Computed values

When PbCu2S2 [I4/mmm, No. 139] is calculated with DFT-r2SCAN, the magnetic moment is 0.0 μB/atom.
When Mn4Fe4Co7Si5 [P1, No. 1] is calculated with DFT-r2SCAN, the magnetic moment is 1.1 μB/atom.
When RbCeS2 [R-3m, No. 166] is calculated with DFT-r2SCAN, the magnetic moment is 0.2 μB/atom.
We ran DFT-PBE on NaBi3O4(IO3)2 [P1, No. 1] and found that its magnetic moment is 0.0 μB/atom.
When Ta2NbO6 [Immm] is calculated with DFT-r2SCAN, the magnetic moment is 0.0 μB/atom.
We ran DFT-r2SCAN on NaCu2F6 [C2/c, No. 15] and found that its magnetic moment is 0.0 μB/atom.
When KTlSn2S6 [P1, No. 1] is calculated with r2SCAN+rVV10, the magnetic moment is 0.0 μB/atom.
We ran r2SCAN+D4 on AsF5 [Pmmn, No. 59] and found that its magnetic moment is 0.0 μB/atom.
When BaSrP4N8 [Imm2, No. 44] is calculated with DFT-r2SCAN, the magnetic moment is 0.0 μB/atom.
We ran DFT-r2SCAN on Ba3BiMn3N3 [Fmmm, No. 69] and found that its magnetic moment is 0.0 μB/atom.
We ran DFT-PBE on Fe6GaSn [Fm-3m, No. 225] and found that its magnetic moment is 1.7 μB/atom.
When Li7N2Cl [R-3m, No. 166] is calculated with r2SCANh, the magnetic moment is 0.0 μB/atom.
When ZnIn2S4 [Pbam, No. 55] is calculated with DFT-PBE, the magnetic moment is 0.0 μB/atom.
When Na2AlCrO4 [Pmc2_1, No. 26] is calculated with DFT-PBE, the magnetic moment is 0.0 μB/atom.
When TmMn4Ge2 [R-3m, No. 166] is calculated with DFT-r2SCAN (remark: 4f moments left out), the magnetic moment is 0.0 μB/atom.
We ran DFT-r2SCAN on Ba2MnIF5 [Immm, No. 71] and found that its magnetic moment is 0.0 μB/atom.